Simulation summary

Q: What does r2SCAN+rVV10 shifted to the HSE06 gap give for CsNpBr6 (C2/c)?
A: The refractive index at long wavelengths is 2.06, the electronic permittivity is 4.26, the refractive index at 589 nm is 2.32, the birefringence at long wavelengths is 0.024, the birefringence at 589 nm is 0.073 and the onset of direct absorption at 1 per μm is 1.89 eV.

Task: estimate the DFT-r2SCAN result for Pb2CdUO6 (P21/c).
Answer: energy above hull 20 meV/atom, cohesive energy 5.01 eV/atom, density 9.28 g/cm³ and formation energy with spin-orbit coupling -2.052 eV/atom

Q: What does DFT-r2SCAN give for InGa3 (Cmcm)?
A: The reflectance (450 nm) is 88 %, the reflectance (550 nm) is 87 %, the reflectance (633 nm) is 87 % and the reflectance (650 nm) is 87 %.

Task: estimate the r2SCAN+rVV10 shifted to the HSE06 gap result for RbKSiOSeS (P-1).
Answer: onset of direct absorption at 1 per μm 4.39 eV, calculated onset above band gap 0.31 eV, onset of direct absorption at 10 per μm 4.97 eV, direct absorption at 589 nm 0.00 per μm and efficiency of an ideal solar cell 0.5 μm thick by direct absorption 0.0 %

Q: What does DFT-r2SCAN give for MnIrP (Pnma)?
A: The resistivity times mean free path along worst axis is 25.3 ×10⁻¹⁶ Ω m² and the spin polarisation of current is 40 %.

Q: What does DFT-r2SCAN give for Sc(TeO3)F (Pnna)?
A: The hole mass (along a) is 1.1 m_e and the hole mass (along c) is 3.8 m_e.

Q: What does DFT-HSE06 give for AgPd2F6 (C2/m)?
A: The sizes of the largest moments within atomic spheres (Ag) is 0.58 μB.

Task: estimate the DFT-r2SCAN result for CaBiO3 (C2/c).
Answer: energy of formation -1.98 eV per atom

Task: estimate the DFT-r2SCAN result for SrNbTeO6 (P-31c).
Answer: unscreened plasma energy of free electrons 1.54 eV, least unscreened plasma energy over polarisations 0.36 eV, lowest plasmon 0.71 eV, interband onset 1.46 eV, width of clear window above plasmon 0.75 eV and sunlight absorbed by an opaque piece 79 %

Task: estimate the DFT-r2SCAN result for Mg2MnGaN4 (Pmn21).
Answer: net moment 0.25 μB per atom

Task: estimate the DFT-r2SCAN result for CaBi2O4 (Imma).
Answer: distance to the next valence band 0.44 eV

Task: estimate the r2SCAN+rVV10 result for ZnScInSe3 (P21/m).
Answer: quadrupole coupling size (Sc) 4.64 MHz, highest NQR line (Sc) 0.993 MHz, field gradient Vzz (In) 3.78 ×10²¹ V/m², field gradient's asymmetry (In) 0.52, quadrupole coupling size (In) 70.6 MHz and highest NQR line (In) 11.5 MHz

Task: estimate the r2SCAN+U result for U2(PO4)3 (Cc).
Answer: effective density of valence states at 300 K 4.6e+20 per cm³, distance to the next valence band of its spin 0.00 eV and distance to the valence top of the other spin 2.30 eV

Task: estimate the DFT-r2SCAN result for Y3Mg2RhIr2Zn (Amm2).
Answer: absorption of a small sphere in water (400 to 700 nm) 15 μm²/μm³ and absorption of a small sphere in water (700 to 1350 nm) 4.3 μm²/μm³

Task: estimate the r2SCAN+rVV10 result for Tl2TiI2Br4 (I4/mmm).
Answer: energy above hull 13 meV/atom, cohesive energy 3.12 eV/atom, density 5.88 g/cm³ and formation energy with spin-orbit coupling -1.021 eV/atom

Q: What does DFT-r2SCAN give for YNbFe4 (F-43m)?
A: The volume is 15.2 Å³ per atom.